PBE+U linear response, mean field predicts that CsCuF₃ (space group No. 140) (transition: Néel) has a molecular-field Néel point from a linear-response calculation of 243 K.
r2SCAN+rVV10 predicts that FeTeI (space group Pmmn) has an E_f of -0.11 eV per atom.
PET-MAD, harmonic (on a structure that the potential relaxed and DFT didn't) gives LuBiF₆ (space group No. 174) a minimum optical mode frequency at Γ from a machine-learning force field (MLFF, imaginary modes negative) of 76 cm⁻¹, a maximum phonon frequency at Γ from a machine-learned interatomic potential (no NAC) of 445 cm⁻¹, a MLIP-predicted frequency of the softest cell-doubling mode (negative for an unstable mode) of 35 cm⁻¹, a largest imaginary phonon frequency from a machine-learning potential (given as negative, 0 if none) of 0 cm⁻¹, a highest phonon wavenumber calculated with a machine-learning force field of 451 cm⁻¹ and an average vibrational frequency calculated with a machine-learned force field of 240 cm⁻¹.
r2SCAN+U+rVV10 gives Cr2TaO6 (space group P42/mnm) a maximum local magnetic moment of 2.15 Bohr magnetons, a net magnetization of 0.63 T, a Fermi-level spin polarization magnitude of 100 % and an energy of the lowest non-ferromagnetic order relative to the ferromagnetic state of 36 meV per magnetic atom.
r2SCAN+U predicts that FeAlNbO₆ (space group No. 1) has a net spin moment of 0.44 Bohr magnetons per atom.
r2SCAN predicts that GdCuAu (space group No. 62) has a net spin moment of 2.49 Bohr magnetons per atom.
r2SCAN predicts that FeCoRuGe (space group No. 129) has an E_f of -0.22 eV per atom.
LDA against the same mixture predicts that LaPt₄Cd (space group No. 216) (compare: mixture) has a LDA energy relative to the mixture of competing phases of -57 meV/atom.
r2SCAN+U predicts that Mn₂RhO₆ (space group No. 12) has a ρ of 5.62 g cm⁻³, an energy above the convex hull of competing phases of 35 meV/atom and an electronic density of states at the Fermi level N(E_F) of 0.11 per eV per atom.
r2SCAN+U predicts that CdMnCrO4 (space group C2/c) has a net spin moment of 0.00 Bohr magnetons per atom.
HSEsol predicts that CsAgBr₃ (space group No. 139) has a computed lowest direct bandgap of 0.32 eV, a ρ of 4.97 g cm⁻³ and an energy above the convex hull of competing phases of -6 meV/atom.
rev-vdW-DF2 gives H₃Cl₃O₂ (space group No. 8) an atomic volume of 17.2 A^3/atom.